We ran PBE on Ru2Fe2Al3C2 [P4/mmm] and found that its volume is 11.0 Å³ per atom.